Computed values

Task: estimate the r2SCAN+D4 result for Mg3HgZn2S2Se4 (P1).
Answer: energy relative to the composition-weighted average of Mg2ZnSSe2 and Hg2ZnSSe2 in their Imm2 forms 1.324 meV atom⁻¹

Q: What does r2SCAN+D4 give for MgHgZnSSe2 (Cc)?
A: The energy relative to the composition-weighted average of Mg2ZnSSe2 and Hg2ZnSSe2 in their Imm2 forms is 1.342 meV atom⁻¹.